| Crystal | Symmetry | Functional | Result |
|---|---|---|---|
| C$_{2}$Ca$_{6}$CoN$_{7}$ | P2$_{1}$2$_{1}$2 | r2SCAN | square root of the a-axis mean-square displacement of Ca at 298 K 0.088 Å; square root of the b-axis mean-square displacement of Ca at 298 K 0.090 Å; root-mean-square displacement of calcium along the c axis at 298 K 0.090 Å; square root of the a-axis mean-square displacement of Co at 298 K 0.075 Å; square root of the b-axis mean-square displacement of Co at 298 K 0.084 Å; root-mean-square displacement of cobalt along the c axis at 298 K 0.087 Å |
| GaHfPd | P$\bar{6}$2c | r2SCAN | root-mean-square displacement of hafnium along the c axis at 298 K 0.071 Å; rms thermal displacement of Hf atoms normal to the c axis at 298 K 0.075 Å; root-mean-square displacement of palladium along the c axis at 298 K 0.099 Å; rms thermal displacement of Pd atoms normal to the c axis at 298 K 0.071 Å; root-mean-square displacement of gallium along the c axis at 298 K 0.095 Å; rms thermal displacement of Ga atoms normal to the c axis at 298 K 0.086 Å |
| In$_{2}$O$_{6}$Rb$_{3}$Tl | C2/m | r2SCAN | square root of the a-axis mean-square displacement of Rb at 298 K 0.101 Å; square root of the b-axis mean-square displacement of Rb at 298 K 0.101 Å; root-mean-square displacement of rubidium along the c axis at 298 K 0.102 Å; square root of the a-axis mean-square displacement of Tl at 298 K 0.068 Å; square root of the b-axis mean-square displacement of Tl at 298 K 0.068 Å; root-mean-square displacement of thallium along the c axis at 298 K 0.082 Å |
| La2P3N7 | C2/c | r2SCAN | square root of the a-axis mean-square displacement of N at 298 K 0.069 Å; square root of the b-axis mean-square displacement of N at 298 K 0.065 Å; root-mean-square displacement of nitrogen along the c axis at 298 K 0.068 Å |
| Ge$_{3}$Ni$_{4}$Si | P2$_{1}$/m | r2SCAN | square root of the a-axis mean-square displacement of Ni at 298 K 0.069 Å; square root of the b-axis mean-square displacement of Ni at 298 K 0.080 Å; root-mean-square displacement of nickel along the c axis at 298 K 0.071 Å; square root of the a-axis mean-square displacement of Ge at 298 K 0.071 Å; square root of the b-axis mean-square displacement of Ge at 298 K 0.071 Å; root-mean-square displacement of germanium along the c axis at 298 K 0.074 Å |
| KV5S8 | Cm | r2SCAN | square root of the a-axis mean-square displacement of K at 298 K 0.176 Å; square root of the b-axis mean-square displacement of K at 298 K 0.124 Å; root-mean-square displacement of potassium along the c axis at 298 K 0.156 Å; square root of the a-axis mean-square displacement of V at 298 K 0.083 Å; square root of the b-axis mean-square displacement of V at 298 K 0.079 Å; root-mean-square displacement of vanadium along the c axis at 298 K 0.082 Å |
| AlCrO$_{4}$Zn | Imma | r2SCAN+U | square root of the a-axis mean-square displacement of Cr at 298 K 0.055 Å; square root of the b-axis mean-square displacement of Cr at 298 K 0.053 Å; root-mean-square displacement of chromium along the c axis at 298 K 0.053 Å; square root of the a-axis mean-square displacement of O at 298 K 0.063 Å; square root of the b-axis mean-square displacement of O at 298 K 0.064 Å; root-mean-square displacement of oxygen along the c axis at 298 K 0.062 Å |
| O4PrSb | P21/c | r2SCAN | square root of the a-axis mean-square displacement of O at 298 K 0.089 Å; square root of the b-axis mean-square displacement of O at 298 K 0.083 Å; root-mean-square displacement of oxygen along the c axis at 298 K 0.079 Å |
| BaZn2(AsO4)2 | R-3 | r2SCAN | root-mean-square displacement of oxygen along the c axis at 298 K 0.109 Å; rms thermal displacement of O atoms normal to the c axis at 298 K 0.091 Å |
| CsF$_{2}$ | I4/mmm | r2SCAN | root-mean-square displacement of cesium along the c axis at 298 K 0.164 Å; rms thermal displacement of Cs atoms normal to the c axis at 298 K 0.154 Å; root-mean-square displacement of fluorine along the c axis at 298 K 0.164 Å; rms thermal displacement of F atoms normal to the c axis at 298 K 0.202 Å |
| SrPd4O8 | R-3m | r2SCAN | root-mean-square displacement of strontium along the c axis at 298 K 0.081 Å; rms thermal displacement of Sr atoms normal to the c axis at 298 K 0.111 Å; root-mean-square displacement of palladium along the c axis at 298 K 0.089 Å; rms thermal displacement of Pd atoms normal to the c axis at 298 K 0.060 Å; root-mean-square displacement of oxygen along the c axis at 298 K 0.095 Å; rms thermal displacement of O atoms normal to the c axis at 298 K 0.079 Å |
| GdMoO$_{6}$Sr$_{2}$ | P2$_{1}$/c | r2SCAN+U | square root of the a-axis mean-square displacement of Sr at 298 K 0.086 Å; square root of the b-axis mean-square displacement of Sr at 298 K 0.089 Å; root-mean-square displacement of strontium along the c axis at 298 K 0.091 Å; square root of the a-axis mean-square displacement of Gd at 298 K 0.066 Å; square root of the b-axis mean-square displacement of Gd at 298 K 0.065 Å; root-mean-square displacement of gadolinium along the c axis at 298 K 0.068 Å |
| As$_{3}$CsO$_{12}$Zr$_{2}$ | R$\bar{3}$c | r2SCAN | root-mean-square displacement of cesium along the c axis at 298 K 0.090 Å; rms thermal displacement of Cs atoms normal to the c axis at 298 K 0.207 Å; root-mean-square displacement of zirconium along the c axis at 298 K 0.064 Å; rms thermal displacement of Zr atoms normal to the c axis at 298 K 0.075 Å; root-mean-square displacement of arsenic along the c axis at 298 K 0.072 Å; rms thermal displacement of As atoms normal to the c axis at 298 K 0.079 Å |
| chalcopyrite ZnSnAs2 | I-42d | r2SCAN+rVV10 | root-mean-square displacement of zinc along the c axis at 298 K 0.112 Å; rms thermal displacement of Zn atoms normal to the c axis at 298 K 0.113 Å; root-mean-square displacement of tin along the c axis at 298 K 0.097 Å; rms thermal displacement of Sn atoms normal to the c axis at 298 K 0.098 Å; root-mean-square displacement of arsenic along the c axis at 298 K 0.097 Å; rms thermal displacement of As atoms normal to the c axis at 298 K 0.097 Å |
| ErFNaO$_{4}$P | C2/m | r2SCAN | square root of the a-axis mean-square displacement of F at 298 K 0.077 Å; square root of the b-axis mean-square displacement of F at 298 K 0.129 Å; root-mean-square displacement of fluorine along the c axis at 298 K 0.086 Å |
| Bi$_{2}$IO$_{4}$Sm | P4/mmm | r2SCAN | root-mean-square displacement of iodine along the c axis at 298 K 0.131 Å; rms thermal displacement of I atoms normal to the c axis at 298 K 0.111 Å |
| Na2Ni(SeO4)2·2H2O | P-1 | r2SCAN+U | square root of the a-axis mean-square displacement of O at 298 K 0.112 Å; square root of the b-axis mean-square displacement of O at 298 K 0.115 Å; root-mean-square displacement of oxygen along the c axis at 298 K 0.114 Å |
| Ag$_{3}$O | P$\bar{3}$1m | r2SCAN | root-mean-square displacement of silver along the c axis at 298 K 0.101 Å; rms thermal displacement of Ag atoms normal to the c axis at 298 K 0.106 Å; root-mean-square displacement of oxygen along the c axis at 298 K 0.114 Å; rms thermal displacement of O atoms normal to the c axis at 298 K 0.105 Å |
| Gd3InO6 | Cmc21 | r2SCAN | square root of the a-axis mean-square displacement of O at 298 K 0.086 Å; square root of the b-axis mean-square displacement of O at 298 K 0.082 Å; root-mean-square displacement of oxygen along the c axis at 298 K 0.079 Å |
| AlCuP$_{2}$Se$_{6}$ | R3 | r2SCAN+rVV10 | root-mean-square displacement of copper along the c axis at 298 K 0.253 Å; rms thermal displacement of Cu atoms normal to the c axis at 298 K 0.107 Å; root-mean-square displacement of aluminum along the c axis at 298 K 0.142 Å; rms thermal displacement of Al atoms normal to the c axis at 298 K 0.102 Å; root-mean-square displacement of phosphorus along the c axis at 298 K 0.132 Å; rms thermal displacement of P atoms normal to the c axis at 298 K 0.087 Å |
| CsZnBP2O8 | P-1 | r2SCAN | square root of the a-axis mean-square displacement of O at 298 K 0.116 Å; square root of the b-axis mean-square displacement of O at 298 K 0.120 Å; root-mean-square displacement of oxygen along the c axis at 298 K 0.119 Å |
| Mn2FeCr3O8 | R-3m | r2SCAN+U | root-mean-square displacement of manganese along the c axis at 298 K 0.074 Å; rms thermal displacement of Mn atoms normal to the c axis at 298 K 0.072 Å; root-mean-square displacement of iron along the c axis at 298 K 0.060 Å; rms thermal displacement of Fe atoms normal to the c axis at 298 K 0.071 Å; root-mean-square displacement of chromium along the c axis at 298 K 0.061 Å; rms thermal displacement of Cr atoms normal to the c axis at 298 K 0.059 Å |
| MgCl$_{2}$·2H$_{2}$O | C2/m | r2SCAN+rVV10 | square root of the a-axis mean-square displacement of Mg at 298 K 0.138 Å; square root of the b-axis mean-square displacement of Mg at 298 K 0.117 Å; root-mean-square displacement of magnesium along the c axis at 298 K 0.119 Å; square root of the a-axis mean-square displacement of O at 298 K 0.190 Å; square root of the b-axis mean-square displacement of O at 298 K 0.117 Å; root-mean-square displacement of oxygen along the c axis at 298 K 0.187 Å |
| β-BaO$_{14}$P$_{4}$V$_{2}$ | - | r2SCAN+U | square root of the a-axis mean-square displacement of P at 298 K 0.072 Å; square root of the b-axis mean-square displacement of P at 298 K 0.072 Å; root-mean-square displacement of phosphorus along the c axis at 298 K 0.070 Å; square root of the a-axis mean-square displacement of O at 298 K 0.095 Å; square root of the b-axis mean-square displacement of O at 298 K 0.095 Å; root-mean-square displacement of oxygen along the c axis at 298 K 0.092 Å |
| Ba$_{2}$Cr$_{3}$O$_{7}$Y | Pmmm | r2SCAN+U | square root of the a-axis mean-square displacement of Cr at 298 K 0.067 Å; square root of the b-axis mean-square displacement of Cr at 298 K 0.054 Å; root-mean-square displacement of chromium along the c axis at 298 K 0.063 Å; square root of the a-axis mean-square displacement of O at 298 K 0.085 Å; square root of the b-axis mean-square displacement of O at 298 K 0.074 Å; root-mean-square displacement of oxygen along the c axis at 298 K 0.080 Å |
| AuLiS | Fddd | r2SCAN | square root of the a-axis mean-square displacement of Li at 298 K 0.170 Å; square root of the b-axis mean-square displacement of Li at 298 K 0.177 Å; root-mean-square displacement of lithium along the c axis at 298 K 0.163 Å; square root of the a-axis mean-square displacement of Au at 298 K 0.135 Å; square root of the b-axis mean-square displacement of Au at 298 K 0.147 Å; root-mean-square displacement of gold along the c axis at 298 K 0.146 Å |
| Co(VO)$_{2}$(PO$_{4}$)$_{2}$·4H$_{2}$O | P$\bar{1}$ | r2SCAN+U | square root of the a-axis mean-square displacement of O at 298 K 0.115 Å; square root of the b-axis mean-square displacement of O at 298 K 0.116 Å; root-mean-square displacement of oxygen along the c axis at 298 K 0.109 Å |
| Ca2ZnMoO6 | R3 | r2SCAN | root-mean-square displacement of calcium along the c axis at 298 K 0.106 Å; rms thermal displacement of Ca atoms normal to the c axis at 298 K 0.089 Å; root-mean-square displacement of zinc along the c axis at 298 K 0.087 Å; rms thermal displacement of Zn atoms normal to the c axis at 298 K 0.079 Å; root-mean-square displacement of molybdenum along the c axis at 298 K 0.070 Å; rms thermal displacement of Mo atoms normal to the c axis at 298 K 0.066 Å |
| Ca$_{2}$O$_{3}$Zn | Cmc2$_{1}$ | r2SCAN | square root of the a-axis mean-square displacement of Ca at 298 K 0.088 Å; square root of the b-axis mean-square displacement of Ca at 298 K 0.094 Å; root-mean-square displacement of calcium along the c axis at 298 K 0.079 Å; square root of the a-axis mean-square displacement of Zn at 298 K 0.090 Å; square root of the b-axis mean-square displacement of Zn at 298 K 0.084 Å; root-mean-square displacement of zinc along the c axis at 298 K 0.090 Å |
| Sr3CoRhO6 | C2/c | r2SCAN+U | square root of the a-axis mean-square displacement of Sr at 298 K 0.078 Å; square root of the b-axis mean-square displacement of Sr at 298 K 0.075 Å; root-mean-square displacement of strontium along the c axis at 298 K 0.075 Å; square root of the a-axis mean-square displacement of Co at 298 K 0.105 Å; square root of the b-axis mean-square displacement of Co at 298 K 0.088 Å; root-mean-square displacement of cobalt along the c axis at 298 K 0.094 Å |
| InLaPd | P$\bar{6}$2m | r2SCAN | root-mean-square displacement of lanthanum along the c axis at 298 K 0.098 Å; rms thermal displacement of La atoms normal to the c axis at 298 K 0.100 Å; root-mean-square displacement of palladium along the c axis at 298 K 0.108 Å; rms thermal displacement of Pd atoms normal to the c axis at 298 K 0.113 Å; root-mean-square displacement of indium along the c axis at 298 K 0.108 Å; rms thermal displacement of In atoms normal to the c axis at 298 K 0.100 Å |
| Cu$_{3}$SeTe$_{3}$V | R3m | r2SCAN | root-mean-square displacement of selenium along the c axis at 298 K 0.100 Å; rms thermal displacement of Se atoms normal to the c axis at 298 K 0.106 Å |